Calculated properties

[DFT (LDA)] monoclinic Au₂In₂Se₃S (Pm, #6): electron effective mass m* = 0.37 m_0